DFT results

Calculations on the reaction Mo(acac)3* → Mo(acac)2* + acac* on Mo(110) precovered with 4.6 CH<sub>3</sub> per nm² (1.75 nm² cell, acac: acetylacetonate) with harmonic transition-state theory on optB88-vdW//rev-vdW-DF2 (remark: the same calculation in rev-vdW-DF2 missed its lab check on clean surfaces' barriers; may be too fast, as any rise to the separated fragments isn't counted) yield a log10 of the forward rate constant in s⁻¹ (200 °C) of -2.0, a log10 of the forward rate constant in s⁻¹ (300 °C) of 0.6 and a log10 of the forward rate constant in s⁻¹ (400 °C) of 2.5. Calculations on the reaction N2H4* → 2 NH2* on Rh(111) precovered with 1.3 (Cp) per nm² (1.57 nm² cell) with harmonic transition-state theory on rev-vdW-DF2 (remark: this method missed its lab check on clean surfaces' barriers) yield a log10 of the forward rate constant in s⁻¹ (200 °C) of 10.5, a log10 of the forward rate constant in s⁻¹ (300 °C) of 10.9, a log10 of the forward rate constant in s⁻¹ (400 °C) of 11.3 and a log10 of the backward rate constant in s⁻¹ (300 °C, per site at unit coverages) of -1.8. Calculations on the reaction IrCp(CO)2* → IrCp(CO)* + CO* on Ir(211) precovered with 1.6 (Cp) per nm² (1.82 nm² cell) with harmonic transition-state theory on RPBE//rev-vdW-DF2 (remark: may be too fast, as any rise to the separated fragments isn't counted) yield a log10 of the forward rate constant in s⁻¹ (200 °C) of 12.9, a log10 of the forward rate constant in s⁻¹ (300 °C) of 12.9, a log10 of the forward rate constant in s⁻¹ (400 °C) of 12.9 and a log10 of the reaction probability per collision from the gas (300 °C, if the layer doesn't block it) of 0.0. Calculations on AlClF<sub>2</sub>(ads) → AlF<sub>2</sub>(ads) + Cl(ads) on Al-terminated NiAl(100) with harmonic transition-state theory on r2SCAN+rVV10//rev-vdW-DF2 (remark: the same calculation in rev-vdW-DF2 missed its lab check on barriers) yield a log10 of the forward rate constant in s⁻¹ (200 °C) of 8.4, a log10 of the forward rate constant in s⁻¹ (300 °C) of 9.2, a log10 of the forward rate constant in s⁻¹ (400 °C) of 9.8, a log10 of the backward rate constant in s⁻¹ (300 °C, per site at unit coverages) of 9.7 and a log10 of the reaction probability per collision from the gas (300 °C) of 0.0. Calculations on the reaction Ru(acac)2(CO)2* + O* → Ru(acac)2(CO)* + CO2* on Ru(0001) precovered with 5.0 O per nm² (1.59 nm² cell, acac: acetylacetonate) with harmonic transition-state theory on r2SCAN+rVV10//rev-vdW-DF2 (remark: the same calculation in rev-vdW-DF2 missed its lab check on clean surfaces' barriers; the barrier may be too low, as DFT didn't follow the whole path; DFT didn't follow the whole path; may be too fast, as any rise to the separated fragments isn't counted) yield a log10 of the forward rate constant in s⁻¹ (200 °C, per site at unit coverages) of -5.4, a log10 of the forward rate constant in s⁻¹ (300 °C, per site at unit coverages) of -2.2 and a log10 of the forward rate constant in s⁻¹ (400 °C, per site at unit coverages) of 0.1. With harmonic transition-state theory on r2SCAN+rVV10//rev-vdW-DF2, we obtain for the reaction SiHCl3* → SiHCl2* + Cl* on Si-terminated PtSi(011) (axes b < a < c) precovered with 3.8 CH3 per nm² (1.58 nm² cell) (remark: the same calculation in rev-vdW-DF2 missed its lab check on clean surfaces' barriers; the saddle is mainly another motion than the bond's breaking) a log10 of the forward rate constant in s⁻¹ (200 °C) of 6.7, a log10 of the forward rate constant in s⁻¹ (300 °C) of 7.6, a log10 of the forward rate constant in s⁻¹ (400 °C) of 8.2, a log10 of the backward rate constant in s⁻¹ (300 °C, per site at unit coverages) of -6.4 and a log10 of the reaction probability per collision from the gas (300 °C, if the layer doesn't block it) of -4.2. With harmonic transition-state theory on r2SCAN+rVV10//rev-vdW-DF2, we obtain for the elementary step SiBr<sub>3</sub>CH<sub>3</sub>* → SiBr<sub>3</sub>* + CH<sub>3</sub>* over Si/Ti-terminated C54-TiSi<sub>2</sub>(131) with lattice axes ordered a < b < c (remark: the same calculation in rev-vdW-DF2 missed its lab check on barriers; only an estimate, as no saddle converged; further bonds break past the saddle) a log10 of the forward rate constant in s⁻¹ (200 °C) of 3.2, a log10 of the forward rate constant in s⁻¹ (300 °C) of 4.7, a log10 of the forward rate constant in s⁻¹ (400 °C) of 5.8, a log10 of the backward rate constant in s⁻¹ (300 °C, per site at unit coverages) of -5.0 and a log10 of the reaction probability per collision from the gas (300 °C) of -2.0. Calculations on the reaction HI* + O* → OH* + I* on Co/Si-terminated CoSi<sub>2</sub>(110) with harmonic transition-state theory on rev-vdW-DF2 (remark: this method missed its lab check on barriers; a lower minimum lies just before the saddle) yield a log10 of the forward rate constant in s⁻¹ (200 °C, per site at unit coverages) of 13.0, a log10 of the forward rate constant in s⁻¹ (300 °C, per site at unit coverages) of 13.0 and a log10 of the forward rate constant in s⁻¹ (400 °C, per site at unit coverages) of 12.8.